We ran transition-state theory on HSE06-D3(BJ)//r2SCAN+rVV10 on (cyclopentadienyl)tris(dimethylamido)hafnium adsorbed on a full inhibitor layer of trimethoxy(phenyl)silane (bound by SiPh(OMe)3 + H* → SiC8H11O2* + CH4O; 2.5 per nm²), less one molecule per cell, on a-HfO2 slab with 6.7 surface OH per nm² (supercell area 1.19 nm², p_gas = 10 Pa) (remark: not checked against measurements; one patch of a glass that a learned potential made; the reference layer relaxed to a lower form; with estimated vibrations) and found that its log10(θ) at adsorption-desorption equilibrium for the intact molecule, 250 °C, reactions ignored is -5.0. We ran r2SCAN+rVV10 on the reaction [C4H9S]* + MoO2Cl2 → Cl* + [C4H9S]MoO2Cl at a full inhibitor layer of butanethiol (bound by BuSH → C4H9S* + ½ H2; 5.6 per nm²) on bare TiN(100) surface (A = 1.78 nm² per cell) (remark: not checked against measurements; from a constrained structure, not a true saddle; the reference layer relaxed to a lower form; the top may be a constrained point on the way into the layer) and found that its ΔETS (vs. separated reactants) is 1.09 eV. We ran transition-state theory on rev-vdW-DF2//r2SCAN+rVV10 on the reaction [C6H6N]* + Ru(acac)2(CO)2 → acac* + [C6H6N]Ru(acac)(CO)2 (Ru(acac)2(CO)2 = bis(acetylacetonato)dicarbonylruthenium) at a full inhibitor layer of aniline (bound by aniline → C6H6N* + ½ H2; 5.4 per nm²), less one molecule per cell, on clean (111) surface of copper (supercell area 1.48 nm², p_gas = 10 Pa) (remark: not checked against measurements; a surface atom is drawn up, over an unknown barrier; an inhibitor lifts off the surface, over an unknown barrier; from a constrained structure, not a true saddle; with estimated vibrations) and found that its Arrhenius Ea of the reaction from the adsorbed state at 250 °C is 2.86 eV, its log10[k(250 °C)/s⁻¹] for the adsorbed precursor state reacting is -14.8 and its log10 of the reactive uptake coefficient at 250 °C is -29.7. When the reaction Si-H* + Hf(NEtMe)4 → Si-Hf(NEtMe)3* + HNEtMe (Hf(NEtMe)4 = tetrakis(ethylmethylamido)hafnium) on α-cristobalite SiO2(101) with a surface Si-H density of 4.9 nm⁻² (supercell area 1.63 nm², p_gas = 10 Pa) is calculated with transition-state theory on HSE06-D3(BJ)//r2SCAN+rVV10 (remark: r2SCAN+rVV10 missed its lab check on sticking probabilities; with estimated vibrations), the log10(r_net / s⁻¹) per site at 150 °C, competing reactions neglected is -12.7, the log10(r_net / s⁻¹) per site at 250 °C, competing reactions neglected is -11.5, the log10(r_net / s⁻¹) per site at 350 °C, competing reactions neglected is -10.6 and the log10(r_net / s⁻¹) per site at 450 °C, competing reactions neglected is -10.0. We ran optB88-vdW//r2SCAN+rVV10 on the reaction Co(iPr-amd)2 → C16H33CoN4* + H* (by C-H scission; Co(iPr-amd)2 = bis(N,N'-diisopropylacetamidinato)cobalt) on bare Ru(0001) (1.57 nm² cell) (remark: not checked against measurements) and found that its adsorbed-product state energy with respect to the isolated reactants (with annealing of the surface) is -4.05 eV.